First-principles data

Q: What does r²SCAN+rVV10 give for a Ga atom (in Cl3Ga; bonded to 3 Cl, and to Ge of the surface) of reacted GaCl3 (inserted into a surface Ge-Si bond) on Si0.5Ge0.5(100)-(2×1), with one H on each dimer atom (coverage 0.82 per nm²) (remark: one random arrangement of the alloy; other products may be lower)?
A: The shortest Ga–Cl bond length is 2.15 Å, the longest Ga–Cl bond length is 2.57 Å, the r(Ga_ads–Ge_surf) is 2.40 Å and the z − z(top heavy atom of the adsorbate-free surface) is 2.3 Å.

Task: estimate the harmonic transition-state theory on r²SCAN+rVV10//rev-vdW-DF2 result for CH<sub>3</sub>CH(CH<sub>3</sub>)OH(ads) → CH<sub>3</sub>CH(CH<sub>3</sub>)O(ads) + H(ads) on Ir(111) at a PF<sub>3</sub> precoverage of 2.9 nm⁻² (A = 1.03 nm²) (remark: the same calculation in rev-vdW-DF2 missed its lab check on clean surfaces' barriers; may be too fast, as any rise to the separated fragments isn't counted).
Answer: log10 of the forward rate coefficient in s⁻¹ at 200 °C 6.0, log10 of the forward rate coefficient in s⁻¹ at 300 °C 7.1 and log10 of the forward rate coefficient in s⁻¹ at 400 °C 7.9

Task: estimate the DFT (r2SCAN) result for an O atom (bonded to 3 In and 1 Zn; 2.56 Å from the defect) at an O vacancy with one H 2.5 Å away (charge -1; as H on metal; the missing O was bonded to 2 In, 1 Ga and 1 Zn; the metals nearest to the vacant site are In at 1.8 Å, In at 1.9 Å, In at 2.7 Å, In at 3.3 Å and Ga at 3.6 Å) in amorphous In-Ga-Zn-O (In:Ga:Zn = 5:1:3) (remark: such values missed their lab check; a learned potential made the glass; it may ionize in a larger cell; metals trap two of the electrons, and in HSE06 such forms are almost never as stable as charge +1).
Answer: ¹⁷O QCC (C_Q) -1.52 MHz and quadrupole asymmetry parameter η 0.89

Task: estimate the r²SCAN ΔSCF on r²SCAN+rVV10 geometries result for an O atom (in HO2; bonded to H and O; donating an H bond to O) of reacted O2 (turned into HO2 (with H from the slab, on C)) on α-cristobalite SiO2(101) with 4.9 OCH3 per nm² (coverage 0.61 per nm²) (remark: not checked against measurements; other products may be lower; less sure, as electrons probably drifted into a level that the hole pulls down).
Answer: O 1s CLS relative to O coordinated to 2 H in an isolated H<sub>2</sub>O molecule -1.70 eV and screening term in ΔE<sub>B</sub>(O 1s) relative to O bound to 2 H in H<sub>2</sub>O(g) -2.55 eV

Q: What does optB88-vdW//rev-vdW-DF2 give for the dissociation of adsorbed SiH<sub>3</sub>N(CH<sub>3</sub>)<sub>2</sub> into adsorbed SiH<sub>2</sub>N(CH<sub>3</sub>)<sub>2</sub> and H on PF<sub>3</sub>-precovered Ni/Si-terminated NiSi(111) (2.6 PF<sub>3</sub>/nm²) (A = 1.16 nm²) (remark: the same calculation in rev-vdW-DF2 missed its lab check on clean surfaces' barriers; the saddle has no imaginary mode on a rigid slab; the layer rearranges into a higher form than its reference, and a lower one may exist; it binds differently on the clean surface; the clean surface's value is doubtful)?
A: The E<sub>TS</sub>(covered) − E<sub>TS</sub>(clean), both relative to the gas phase is 0.38 eV.

Task: estimate the HSE06-D3(BJ)//r²SCAN+rVV10 result for the reaction O-H* + Ta(NtBu)(NEt2)3 → O-Ta(NtBu)(NEt2)2* + HNEt2 (first ligand exchange) on monoclinic HfO<sub>2</sub>(001) with a bridging hydroxyl coverage of 7.6 OH/nm² (surface supercell of 1.06 nm²) (remark: r2SCAN+rVV10 missed its lab check on barriers; a lower path may exist; the path ends above the lowest product, and the step's own rise may be far lower).
Answer: overall reaction barrier, maximum energy rise from any state to a subsequent state, including product desorption 0.96 eV

Task: estimate the DD-PBE0 result for O_i in a-In-Ga-Zn-O (In:Ga:Zn = 1:1:2) (remark: a learned potential made the glass; not checked against measurements; it may sooner change its charge at some sites; a lower hop is often missed).
Answer: standard deviation over sites of the lowest single-hop barrier (charge -2, the spare oxide ion moves on) 0.39 eV

Task: estimate the rev-vdW-DF2 result for Co(CH<sub>2</sub>CHCH<sub>2</sub>)(CO)<sub>3</sub> on CH<sub>3</sub>-covered, Si-terminated CoSi<sub>2</sub>(111) (CH<sub>3</sub> coverage 5.4 nm⁻²) (A = 1.49 nm²) (remark: the surface itself rearranges).
Answer: longest intra-adsorbate C-C bond length 1.50 Å and maximum C-O bond length within the adsorbate 1.30 Å

Q: What does r²SCAN with semicore states give for an O atom (bonded to 3 In and 1 Ga at 1.93 to 2.24 Å) in In-Ga-O in the amorphous phase (In:Ga at. ratio 3:1) (defect-free, melt-quenched sample 5) (remark: such values missed their lab check; a learned potential made the glass)?
A: The ¹⁷O QCC (C_Q) is 2.43 MHz.

Task: estimate the optB88-vdW//rev-vdW-DF2 result for the decomposition Al(C<sub>2</sub>H<sub>5</sub>)I<sub>2</sub>* → AlI<sub>2</sub>* + C<sub>2</sub>H<sub>5</sub>* on θ-CuAl<sub>2</sub>(101) with Al/Cu termination (remark: this method puts whole depositions too far uphill).
Answer: reaction energy with each species adsorbed separately 0.31 eV

Q: What does B3LYP-D4/C-PCM with no outer waters give for aqueous [Ce(C2HO4)(H2O)8]³⁺ (capped square antiprismatic, singlet, ligand bound by 1 carboxyl O, protonated at carboxyl O; ligand, in any protonation state: oxalate)?
A: The Ce–O_carboxyl bond distance is 2.187 Å, the minimum Ce–O(H2O) bond distance is 2.440 Å and the longest Ce–water bond distance is 2.526 Å.

Task: estimate the hybrid DFT (HSE06) result for Fe on Ga's site next to O on N's site in wurtzite GaN (P63mc) (charge +1, spin 5/2, about Cs symmetry, nucleus: O with 3 Ga at 2.02 to 2.04 Å and 1 Fe at 2.03 Å, part of the defect, 2.03 Å from the atom with the most spin).
Answer: p-projected spin magnetization within the atom's PAW sphere 0.075 electrons

Q: What does rev-vdW-DF2 give for the band of the bend of H bonded to two Si (one mode per cell) at the reacting site after the step SiH3* → SiH* + H2(g) (at two bonded surface atoms (Ge-SiH3 and Ge-H)) on otherwise H-covered Si(110) (1.3 nm² cell) (remark: not checked against measurements; the product may have lower forms)?
A: The infrared intensity per cell for polarization perpendicular to the surface is 1.9 km/mol.

Task: estimate the r²SCAN with HSE06 band edges result for a vanadium dopant on a tantalum site in tantalum(V) nitride (Ta<sub>3</sub>N<sub>5</sub>) (Cmcm) (Wyckoff position 8f, coordinated by 6 N at 2.09 Å on average, μ_V − μ_V(element) = -1.69 eV and μ_Ta − μ_Ta(element) = -1.68 eV) (remark: not converged with the cell's size; not checked against measurements).
Answer: formation energy (charge -3, Fermi level at VBM) 7.77 eV

Q: What does DFT (PBEsol) give for the Fe<sub>i</sub> defect in zinc(II) oxide (ZnO) (q = +2, 4 unpaired spins) (remark: sensitive to a small gap between the defect's levels)?
A: The on-site spring constant k<sub>min</sub> of iron in the most compliant direction is 7.5 eV/Å², the intermediate principal on-site spring constant k<sub>mid</sub> of iron is 8.3 eV/Å² and the on-site spring constant k<sub>max</sub> of iron in the direction of greatest stiffness is 17.6 eV/Å².

Task: estimate the HSE06 on r²SCAN geometries result for an O atom (bonded to 3 In and 1 Ga; 3.10 Å from the defect) at interstitial H (charge +1; as a hydroxyl; nearest metals In at 2.6 Å, In at 2.6 Å, In at 2.6 Å, Zn at 2.7 Å and Zn at 3.0 Å) in a-InGaZnO<sub>4</sub> obtained at a quenching rate of 3 K ps⁻¹ (remark: such values missed their lab check; a learned potential made the glass).
Answer: ¹⁷O QCC (C_Q) 2.88 MHz

Q: What does r²SCAN ΔSCF on r²SCAN+rVV10 geometries give for a C atom (in C6H18HfN3; bonded to 3 H and N; one of 6 alike) of the adsorbed product of the step O-H* + Hf(NMe2)4 → O-Hf(NMe2)3* + HNMe2 on GaAs(110), with one OH on each top Ga and one H on each top As (coverage 0.74 per nm²) (remark: not checked against measurements; the surface is metastable, as it has a lower form; the product may have lower forms)?
A: The C 1s CLS referenced to C bonded to 3 H and N in free Hf(NMe2)4, average of 8 like atoms is -0.81 eV, the initial-state term of the C 1s BE shift, ref. C bonded to 3 H and N in gaseous Hf(NMe2)4 (average of 8 such atoms) is 0.29 eV and the final-state (screening) contribution to the C 1s core-level shift relative to C bonded to 3 H and N in gaseous Hf(NMe2)4, a mean over 8 such atoms is -1.10 eV.

Q: What does TASK give for V_O with 2 added H near the a-La<sub>2</sub>O<sub>3</sub>/a-HfO<sub>2</sub> interface (in the amorphous HfO<sub>2</sub>, 0.5 Å away from interface 1) (remark: one site in one model; a metastable level in HSE06; the passivant doesn't stay bonded at the defect; includes a wider rearrangement of the stack; its depth differs with its charge; the same calculation in HSE06 missed its lab check)?
A: The (+4/+3) charge transition level above the VBM of amorphous La<sub>2</sub>O<sub>3</sub> is 2.99 eV.

Q: What does r²SCAN+rVV10 give for the reaction Si2H6(g) → Si2H5* + H* (dissociative adsorption) at neighbouring atoms of two dimers in one row (bare Ge and bare Ge) on clean Ge(001)-2×1 (2.56 nm² cell)?
A: The formed Si-Ge bond length in the final state (FS) is 2.39 Å and the formed H-Ge bond length in the final state (FS) is 1.55 Å.

Task: estimate the RPBE//rev-vdW-DF2 result for the elementary step SiH<sub>4</sub>* → SiH<sub>3</sub>* + H* on Cl-covered Ru(0001) with 6.9 preadsorbed Cl atoms per nm² (A = 1.02 nm²).
Answer: activation barrier for the back reaction starting from separately adsorbed products 0.42 eV

Task: estimate the BEEF-vdW on rev-vdW-DF2 geometries result for an ordered monolayer of the amine C4H11N (R-NH2 → RNH2*, R = butyl) on bare Rh(111) (4.6 molecules per nm², 2 per cell) (remark: not checked against measurements).
Answer: monolayer formation energy per molecule from the uncoated substrate and the vapor (negative values favorable) -0.86 eV and work function Φ of the uncoated substrate 5.36 eV

Q: What does CCSD(T)//ωB97X-D3(BJ) give for the reaction of TiCl<sub>4</sub> with CH<sub>3</sub>SH to form Ti(CH<sub>3</sub>S)Cl<sub>3</sub> and HCl in the gas phase (remark: the same calculation in ωB97M-V missed its lab check on activation energies; its basis overbinds saddles with such heavy atoms, so the barrier is probably too low)?
A: The enthalpy barrier at 298 K with respect to the free reactants on the singlet potential energy surface is 77.9 kJ mol⁻¹.

Task: estimate the r²SCAN+rVV10 result for a free-standing (0001) film of 7 cation layers cut from wurtzite (P63mc) GaN (2×2 cell, with 3 × (OH⁻ added on the positive face and H⁺ added on the negative face), doped with 1 In for Ga per 35 Å² cell, dopants in the outermost cation layer at the polarization's negative face) (remark: not checked against measurements).
Answer: average change in bond vectors upon doping, cation layer 1 counted from the polarization-positive face 0.00 Å, average change in bond vectors upon doping, cation layer 2 counted from the polarization-positive face 0.00 Å, average change in bond vectors upon doping, cation layer 3 counted from the polarization-positive face 0.00 Å, average change in bond vectors upon doping, cation layer 4 counted from the polarization-positive face 0.00 Å, average change in bond vectors upon doping, cation layer 5 counted from the polarization-positive face 0.01 Å and average change in bond vectors upon doping, cation layer 6 counted from the polarization-positive face 0.03 Å

Q: What does DFT (r2SCAN) give for one excess Ir atom in amorphous Si-rich silicon nitride (SiN) hydrogenated to 13 at.% H (q = +1, average of the lowest-energy sites of the cells) (remark: the glass is a bond-switching model)?
A: The total spin magnetic moment is 0.0 μB.

Task: estimate the r²SCAN+rVV10 result for S diffusion along the coincidence interface of Cu(111) with two sheets of 2H-MoS2 (commensurate 19:12 interface supercell, rotated 6.6°, MoS<sub>2</sub> strained -0.2%/-0.2%) (remark: the same calculation in r2SCAN missed its lab check; an idealized interface).
Answer: activation energy for diffusion along [-101] (including any defect formation energy) 0.95 eV, activation energy for diffusion along [1-21] (including any defect formation energy) 0.95 eV, change in diffusion activation energy from bulk to boundary (direction of lowest activation energy) -0.65 eV and Q<sub>gb</sub> − Q<sub>v</sub> + E<sub>seg</sub> (minimum over directions, E<sub>seg</sub> < 0 for segregation) -1.67 eV

Task: estimate the LAK on r²SCAN geometries result for an O atom (bonded to 3 Ga; 2.78 Å from the defect) at an O vacancy with two H 4.2 and 7.2 Å away (charge +2; as one H on metal and a hydroxyl; the missing O was bonded to 3 Ga; the metals nearest to the vacant site are Ga at 1.9 Å, Ga at 2.2 Å, Ga at 2.3 Å, Ga at 3.0 Å and Ga at 3.0 Å) in In-Ga-O in the amorphous phase (In:Ga at. ratio 1:5) (remark: such values missed their lab check; a learned potential made the glass).
Answer: ¹⁷O QCC (C_Q) 6.54 MHz

Q: What does r²SCAN+rVV10 give for the reaction Zr* + pyridine(g) → Zr(py)* (py = pyridine) at a top Zr atom (originally bonded to 6 F; already out on the surface, 6.4 Å from its lattice site) on F-covered monoclinic ZrO<sub>2</sub>(-111), 18.0 F atoms/nm² (after surface restructuring, in a cell of 1.33 nm²) (remark: not checked against measurements; includes a rearrangement of the surface; the surface has many rebuilt forms, and lower ones may exist; the surface is metastable, as it has a lower form)?
A: The ligand-uptake reaction energy is -1.74 eV.

Q: What does LAK on r²SCAN geometries give for BP (F-43m) with C on 1.56% of the B sites (6.7×10²⁰ cm⁻³) (periodic array of neutral dopants, at the undoped r2SCAN lattice, no spin-orbit coupling) (remark: not checked against measurements)?
A: The number of free electrons donated by each dopant atom is 1.

Q: What does LDA on r²SCAN+rVV10 geometries give for a substrate-free ZrO<sub>2</sub> film 6 cation layers thick, cut parallel to the (-111) plane of the monoclinic P21/c crystal (with 2 H2O taken up on each face, doped with 1 Si for Zr per 44 Å² cell, dopants in the second cation layer) (remark: not checked against measurements; sensitive to the arrangement of H)?
A: The ΔE<sub>vac</sub>(doped) − ΔE<sub>vac</sub>(undoped) with ΔE<sub>vac</sub> taken as dopant-side face minus far face is -0.56 eV.

Task: estimate the PW6B95-D3(BJ)//ωB97X-D3(BJ) result for the reactant complex of the gas-phase ligand exchange SiHCl2CH3 + Al(CH3)3 → SiCl2(CH3)2 + AlH(CH3)2 (singlet) (remark: not checked against measurements).
Answer: H<sub>rel</sub> (298 K, separated reactants as zero) -28.6 kJ mol⁻¹

Task: estimate the HSE06 on r²SCAN+rVV10 geometries result for monolayer GaSe on a polar monolayer of α-In2Se3-type Al2Se3 (1×1 on 1×1 cells, the polar layer strained to fit, as the polar layer's dipole switches from away from GaSe to toward it) (remark: not checked against measurements).
Answer: average ESP shift at GaSe sites relative to polar-layer sites 1.919 V

Q: What does DFT (r2SCAN) give for an In atom (bonded to 5 O and 1 H; to 6 O without the defect; 2.07 Å from the defect) at an O vacancy holding one H (charge -1; as H on metal; the missing O was bonded to 3 In; nearest metals In at 2.1 Å, In at 2.2 Å, In at 2.3 Å, Zn at 3.1 Å and Zn at 3.2 Å) in In-Zn-O in the amorphous phase (In:Zn at. ratio 1:1) (remark: not checked against measurements; a learned potential made the glass; it may ionize in a larger cell; metals trap two of the electrons, and in HSE06 such forms are almost never as stable as charge +1; without the cell's charged background, about 0.2 eV higher per unit of positive charge; with the core hole its sign may differ)?
A: The In 1s BE shift (initial state only) vs. mean In BE of the defect-free film is 0.15 eV and the initial-state contribution to the In 1s binding energy shift, referenced to the same atom with no defect present is 0.32 eV.